First-principles data

According to PBEsol (partly with r²SCAN force constants) + T-matrix and Boltzmann transport, N replacing O in corundum (alumina) (charge -1, no free-carrier scattering, averaged over directions) (remark: the same calculation in r2SCAN missed its lab check on dopants that give free carriers; the defect's scattering is probably a little low) has a threshold defect concentration (lowering the lattice thermal conductivity at 300 K by 10%) of 3.7e+20 cm⁻³.
At the r²SCAN + T-matrix and Boltzmann transport level, Ir on C's site in 4H-SiC (P63mc) (4H polytype, quasi-cubic (k) C site, charge +1, no free-carrier scattering, averaged over directions) (remark: this method missed its lab check on dopants that give free carriers; the defect's scattering is probably a little low) shows a threshold defect concentration (lowering the lattice thermal conductivity at 300 K by 10%) of 2e+18 cm⁻³ and a threshold defect concentration (lowering the lattice thermal conductivity at 300 K by 50%) of 3.6e+19 cm⁻³.
According to PBEsol (partly with r²SCAN force constants) + T-matrix and Boltzmann transport, F in an interstitial position in c-silicon (charge -1, no free-carrier scattering) (remark: the same calculation in r2SCAN missed its lab check on dopants that give free carriers) has a threshold defect concentration (lowering the lattice thermal conductivity at 300 K by 10%) of 1.3e+19 cm⁻³ and a threshold defect concentration (lowering the lattice thermal conductivity at 300 K by 50%) of 3.5e+20 cm⁻³.
According to HSE06 (partly with r²SCAN force constants) + T-matrix and Boltzmann transport, a substitutional S atom in germanium-I (charge +1, 1 unpaired electron, no free-carrier scattering) (remark: the same calculation in r2SCAN missed its lab check on dopants that give free carriers; leaves out scattering by the defect's spin or reorientation; from a small supercell, whose images affect the defect strongly) has a threshold defect concentration (lowering the lattice thermal conductivity at 300 K by 10%) of 5.9e+18 cm⁻³ and a threshold defect concentration (lowering the lattice thermal conductivity at 300 K by 50%) of 1e+20 cm⁻³.
At the r²SCAN + T-matrix and Boltzmann transport level, C on Ga's site in zinc-blende GaAs (F-43m) (charge +1, no free-carrier scattering) (remark: this method missed its lab check on dopants that give free carriers; the defect's scattering is probably a little low) shows a threshold defect concentration (lowering the lattice thermal conductivity at 300 K by 10%) of 1.9e+19 cm⁻³ and a threshold defect concentration (lowering the lattice thermal conductivity at 300 K by 50%) of 3.6e+20 cm⁻³.
At the PBEsol (partly with r²SCAN force constants) + T-matrix and Boltzmann transport level, Sb on As's site in zinc-blende InAs (F-43m) (neutral) (remark: the same calculation in r2SCAN missed its lab check; the host's gap nearly or wholly closes in this functional) shows a threshold defect concentration (lowering the lattice thermal conductivity at 300 K by 10%) of 3.9e+19 cm⁻³ and a threshold defect concentration (lowering the lattice thermal conductivity at 300 K by 50%) of 9.9e+20 cm⁻³.
At the PBEsol (partly with r²SCAN force constants) + T-matrix and Boltzmann transport level, B on Mg's site in MgO (Fm-3m) (charge -1, B relaxed off the site, no free-carrier scattering) (remark: the same calculation in r2SCAN missed its lab check on dopants that give free carriers; the defect's scattering is probably a little low) shows a threshold defect concentration (lowering the lattice thermal conductivity at 300 K by 10%) of 1.8e+19 cm⁻³ and a threshold defect concentration (lowering the lattice thermal conductivity at 300 K by 50%) of 2.6e+20 cm⁻³.
At the PBEsol (partly with r²SCAN force constants) + T-matrix and Boltzmann transport level, Sn on In's site in ZnInGaO4 (R3m) (ordered model, charge +1, no free-carrier scattering, averaged over directions) (remark: the same calculation in r2SCAN missed its lab check on dopants that give free carriers; the defect's scattering is probably a little low; the real, disordered material conducts heat much less well) shows a threshold defect concentration (lowering the lattice thermal conductivity at 300 K by 10%) of 5.1e+20 cm⁻³.